{"formula": "(0001)-oriented Ru with a (2×2) superstructure of hcp-bound O (one O per four surface Ru atoms)", "case": "tricarbonyl(trimethylenemethane)ruthenium adsorbed, A = 1.01 nm² per cell", "xc": "optB88-vdW//r2SCAN+rVV10", "remark": "not checked against measurements", "adsorption energy of the intact molecule, negative when bound [eV]": -2.49}
{"formula": "a-Si3N4 with 4.3 NH2/nm² and 4.3 NH/nm²", "case": "methoxo(methyl)bis(methylcyclopentadienyl)hafnium adsorbed on a full inhibitor layer of acetylacetone (enol) (bound by Hacac + NH2* → C5H7O2* + NH3; 3.4 per nm²), less one molecule per cell,, A = 1.16 nm² per cell", "xc": "r2SCAN+rVV10", "remark": "not checked against measurements; one patch of a glass that a learned potential made; the slab has a lower form", "adsorption energy of the intact molecule, negative when bound [eV]": -0.91}
{"formula": "OH-terminated amorphous SiO2 (4.1 OH nm⁻²)", "case": "Hf(NO3)4 adsorbed on a full inhibitor layer of bis(dimethylamino)dimethylsilane (bound by SiMe2(NMe2)2 + H* → SiC4H12N* + C2H7N; 2.1 per nm²), A = 1.45 nm² per cell", "xc": "optB88-vdW//r2SCAN+rVV10", "remark": "not checked against measurements; one patch of a glass that a learned potential made; the slab has a lower form", "adsorption energy of the intact molecule, negative when bound [eV]": -0.75}
{"formula": "Mo(110)-(2×1)-O (0.5 ML, threefold hollow sites)", "case": "RuO4 adsorbed, A = 1.12 nm² per cell", "xc": "rev-vdW-DF2//r2SCAN+rVV10", "remark": "not checked against measurements; includes a rearrangement of the surface; the adsorbed molecule has a nearly broken bond", "adsorption energy of the intact molecule, negative when bound [eV]": -6.35}
{"formula": "bare (110) face of tungsten", "case": "MoCl5 adsorbed on a full inhibitor layer of thiophene (bound by thiophene → C4H4S*; 2.7 per nm²), less one molecule per cell,, A = 1.48 nm² per cell", "xc": "optB88-vdW//r2SCAN+rVV10", "remark": "not checked against measurements", "adsorption energy of the intact molecule, negative when bound [eV]": -4.03}
{"formula": "OH-terminated amorphous HfO2 (6.7 OH nm⁻²)", "case": "butyl(dimethylamino)dimethylsilane adsorbed, A = 1.19 nm² per cell", "xc": "r2SCAN+rVV10", "remark": "not checked against measurements; crowded by its periodic images; one patch of a glass that a learned potential made", "adsorption energy of the intact molecule, negative when bound [eV]": -1.42}
{"formula": "wurtzite CoO(0001) with 5.7 bridging OH per nm² (a model of native cobalt oxide)", "case": "tricarbonyl(trimethylenemethane)ruthenium adsorbed on a full inhibitor layer of acetic acid (bound by AcOH + OH* → C2H3O2* + H2O; 5.7 per nm²), A = 1.40 nm² per cell", "xc": "optB88-vdW//r2SCAN+rVV10", "remark": "not checked against measurements; this method nearly closes the oxide's gap", "adsorption energy of the intact molecule, negative when bound [eV]": -0.56}
{"formula": "clean TiN (100) facet", "case": "butanal adsorbed, A = 1.16 nm² per cell", "xc": "optB88-vdW//r2SCAN+rVV10", "remark": "not checked against measurements", "adsorption energy of the intact molecule, negative when bound [eV]": -1.39}
{"formula": "hydroxylated m-ZrO2(-111) with 4.5 bridging OH/nm²", "case": "trichloro(cyclopentadienyl)hafnium adsorbed, A = 1.33 nm² per cell", "xc": "r2SCAN+rVV10", "remark": "not checked against measurements; includes a rearrangement of the surface", "adsorption energy of the intact molecule, negative when bound [eV]": -2.94}
{"formula": "a-WO3 surface (4.1 OH nm⁻²) representing the native oxide of tungsten", "case": "tricarbonyl(trimethylenemethane)ruthenium adsorbed on a full inhibitor layer of butylphosphonic acid (bound by BuPO3H2 + OH* → PC4H10O3* + H2O; 1.4 per nm²), A = 1.46 nm² per cell", "xc": "HSE06-D3(BJ)//r2SCAN+rVV10", "remark": "not checked against measurements; one patch of a glass that a learned potential made", "adsorption energy of the intact molecule, negative when bound [eV]": -0.83}
{"formula": "bare (111) face of copper", "case": "tetrakis(dimethylamido)hafnium adsorbed on a full inhibitor layer of (dimethylamino)dimethyl(octyl)silane (bound by SiMe2(nOct)(NMe2) → SiC12H28N* + ½ H2; 1.3 per nm²), less one molecule per cell,, A = 1.48 nm² per cell", "xc": "rev-vdW-DF2//r2SCAN+rVV10", "remark": "not checked against measurements", "adsorption energy of the intact molecule, negative when bound [eV]": -1.20}